First-principles data

trigonal Sn3Si3Bi in P-3 by DFT-r2SCAN → net magnetic moment μ 0.00 Bohr magnetons per atom
cubic Co3Tl4In3 in Im-3m by DFT-r2SCAN → ΔE_f 0.23 eV/atom
trigonal MnRuO3(SO4) in P-3 by HSE06+D3 (remark: the magnetic order is undecided) → net magnetic moment μ 0.10 Bohr magnetons per atom
trigonal Co2NbMoS6 in P3m1 by r2SCAN+rVV10 → ΔE_f -0.81 eV/atom